Computed values

[PBE] TiReS3Se, atomically thin sheet: near-Fermi-level density of states (DOS, window half-width ≈ 0.2 eV) = 0.317 states/eV per atom
[PBE] ZrTi2VSi4 in Pmmm: near-Fermi-level density of states (DOS, window half-width ≈ 0.2 eV) = 0.598 states/eV per atom
[LDA (VWN)] hexagonal NbWS4 in P-6m2, biaxially strained by +3% in the (0001) plane: near-Fermi-level density of states (DOS, window half-width ≈ 0.2 eV) = 0.463 states/eV per atom
[LDA] trigonal AgCuSn2 in P3m1, lattice fixed to that of AgCuAl2: near-Fermi-level density of states (DOS, window half-width ≈ 0.2 eV) = 0.361 states/eV per atom, Fermi velocity averaged over the Fermi surface = 9.568 10⁵ m/s
[TPSS] trigonal TaMoSe2Te2 in P3m1: near-Fermi-level density of states (DOS, window half-width ≈ 0.2 eV) = 0.517 states/eV per atom
[PBEsol] tetragonal ScGaAl2Sb4 in P4/mmm: near-Fermi-level density of states (DOS, window half-width ≈ 0.2 eV) = 0.507 states/eV per atom
[PBE] TiTaRu2 in Pmma: near-Fermi-level density of states (DOS, window half-width ≈ 0.2 eV) = 0.687 states/eV per atom
[rSCAN] orthorhombic ZrVSiGe in Pmm2, biaxially strained by +1.2% in the (001) plane: near-Fermi-level density of states (DOS, window half-width ≈ 0.2 eV) = 0.778 states/eV per atom
[rev-vdW-DF2] WCu in P4/mmm, -3% biaxial strain in the (001) plane: near-Fermi-level density of states (DOS, window half-width ≈ 0.2 eV) = 0.642 states/eV per atom, Fermi velocity averaged over the Fermi surface = 5.729 10⁵ m/s, average in-plane stress (tensile positive) = -9.667 GPa
[r2SCAN] rhombohedral TaNb3C3 in R3m: near-Fermi-level density of states (DOS, window half-width ≈ 0.2 eV) = 0.280 states/eV per atom
[PBE] MnP-type iron monoarsenide in Pnma, biaxially strained by +2.4% in the (010) plane (remark: doubtful): near-Fermi-level density of states (DOS, window half-width ≈ 0.2 eV) = 0.233 states/eV per atom, E(ε) − E(0) = 11.92 meV per atom
[PBEsol] rhombohedral PbSn in R-3m, biaxially strained by +1.5% in the (10-10) plane: near-Fermi-level density of states (DOS, window half-width ≈ 0.2 eV) = 0.521 states/eV per atom, Fermi velocity averaged over the Fermi surface = 13.18 10⁵ m/s, average in-plane stress (tensile positive) = 0.246 GPa
[r2SCAN] Ag5NiSn2 in Pm: near-Fermi-level density of states (DOS, window half-width ≈ 0.2 eV) = 0.364 states/eV per atom
[PBEsol] monoclinic Na6ZnGa2 in C2/m, lattice fixed to that of Na6ZnSn2: near-Fermi-level density of states (DOS, window half-width ≈ 0.2 eV) = 0.539 states/eV per atom
[PBE] rhombohedral InGaNSb in R3m, biaxially strained by -1% in the (0001) plane: near-Fermi-level density of states (DOS, window half-width ≈ 0.2 eV) = 0.224 states/eV per atom, average in-plane stress (tensile positive) = -1.274 GPa
[PBE] rhombohedral VAlO3 in R-3, biaxially strained by -1.5% in the (0001) plane (remark: doubtful: the average over energy may be far from the value at the Fermi level itself, and can even change the other way): near-Fermi-level density of states (DOS, window half-width ≈ 0.2 eV) = 0.462 states/eV per atom
[PBEsol] tetragonal ZrWTe8 in P422, uniaxially strained by +0.8% along [110]: near-Fermi-level density of states (DOS, window half-width ≈ 0.2 eV) = 0.285 states/eV per atom, E(ε) − E(0) = 0.400 meV per atom, uniaxial normal stress (compression negative) = 0.555 GPa
[PBE] cubic ZrHg3 in Pm-3m: near-Fermi-level density of states (DOS, window half-width ≈ 0.2 eV) = 0.893 states/eV per atom, unscreened plasma energy averaged over polarisation directions = 4.614 eV, ⟨ρλ⟩ (orientational average) = 11.25 10⁻¹⁶ Ω m²
[vdW-DF-cx] CoPtNi in Imm2: near-Fermi-level density of states (DOS, window half-width ≈ 0.2 eV) = 0.954 states/eV per atom, Fermi velocity averaged over the Fermi surface = 3.228 10⁵ m/s, spin polarization P close to the Fermi level = -60.75 %, largest atomic spin magnetic moment = 1.796 Bohr magnetons
[PBEsol] orthorhombic ordered PtGe0.5Si0.5 in Pmn21, shear strain of +3.6% between the [001] and [100] directions: near-Fermi-level density of states (DOS, window half-width ≈ 0.2 eV) = 0.242 states/eV per atom, E(ε) − E(0) = 5.569 meV per atom, shear stress τ = 3.157 GPa
[rSCAN] tetragonal ScTiN2 in P4/mmm, under an applied pressure of 5 GPa: near-Fermi-level density of states (DOS, window half-width ≈ 0.2 eV) = 0.272 states/eV per atom, Fermi velocity averaged over the Fermi surface = 6.893 10⁵ m/s
[PW91] orthorhombic ordered TiSi0.5Ge0.5 in Pmma: near-Fermi-level density of states (DOS, window half-width ≈ 0.2 eV) = 0.460 states/eV per atom
[PBEsol] CsCl-type lithium auride: near-Fermi-level density of states (DOS, window half-width ≈ 0.2 eV) = 0.251 states/eV per atom, Fermi velocity averaged over the Fermi surface = 8.818 10⁵ m/s, total energy with respect to the P2/m structure = -87.72 meV per atom
[PW91] hexagonal diplatinum silicide: near-Fermi-level density of states (DOS, window half-width ≈ 0.2 eV) = 0.208 states/eV per atom